First-principles data

| compound | space group | case | theory | remark | result |
|---|---|---|---|---|---|
| HfZrTaS6 | - | freestanding sheet | DFT (PBEsol) | doubtful: differences from other cells or methods may come from unequal k-meshes, smearings or other settings | work function 5.34 eV |
| InGaSeTe | No. 160 | freestanding sheet, N = 2 layers | PET-OMat-S+D3(BJ) (machine-learned potential) | - | cleavage energy 0.33 J/m2 |
| InGaPAs | - | film, in (11-20) orientation,, thickness ≈ 8 Å, indices referred to the ordered cell | HSE06@PBE | - | calculated band gap 2.06 eV |
| VW2Si6 (001) surface | No. 69 | t_film = 20.4 Å | RPBE | doubtful: it includes the strain energy of another functional's geometry | surface energy 2.14 J/m2 |
| Ti5Nb2N7 | No. 12 | point defect V_Ti[0] (site 1 of 3), 42-atom supercell | DFT (PBE) | - | density of states within about 0.4 eV of the Fermi level 0.410 states/eV per atom |
| Eu4Se3S | No. 221 | - | MACE-MPA-0 (machine-learned potential) | - | shear modulus (Hill average) 30.87 GPa; Young's modulus (Hill average) 75.59 GPa; highest zone-centre vibration of the computed cell 164.7 cm⁻¹; energy of mixing from EuS and EuSe in the Fm-3m structure 18.32 meV/atom; Poisson's ratio (Hill average) 0.224; longitudinal speed of sound in a polycrystal 3.647 km/s |
| B2 ScRh | - | point defect V_Rh[0], 32-atom supercell | DFT-LDA | - | calculated gap between filled and empty levels 0.000 eV |
| Zr3Si3N8 | No. 146 | point defect Cu_i[0], 28-atom host supercell, chemical potentials taken from the elemental phases | DFT (PBEsol) | - | defect formation energy 3.10 eV |
| FeB-type TiSi (100) surface | No. 62 | t_film = 6.5 Å | DFT (PBE) | doubtful | density of states within about 0.2 eV of the Fermi level 0.546 states/eV per atom |
| YSb | - | film, in (001) orientation,, thickness of about 9 Å, with substitution of the outermost Y by Lu | DFT (PBEsol) | - | work function 4.08 eV |
| ZrSn2S5Se | No. 156 | - | PBE0 | - | calculated widest gap near the Fermi level 2.145 eV; calculated gap between filled and empty levels 2.145 eV |
| Pb2SeTe (11-20) surface | No. 166 | t_film = 8.8 Å | HSE06@PBE | - | electron affinity 3.61 eV |
| WMoSeTe3 | No. 156 | point defect W_Mo[0], 24-atom host supercell, chemical potentials taken from the elemental phases | DFT (PBE) | doubtful: it includes the strain energy of another functional's geometry | defect formation energy 0.39 eV |
| SrBiS2F | - | point defect As_S (4-fold site) in a sheet, x_As = 25% | WC | - | calculated gap between filled and empty levels 0.000 eV |
| L12 TiPd3 | Pm-3m | (111) surface, 6.7 Å film | MEAM (force field) | - | surface energy 2.03 J/m2 |
| RuCu2Al6 | No. 65 | - | DFT (PBE) | - | density of states within about 0.4 eV of the Fermi level 0.448 states/eV per atom |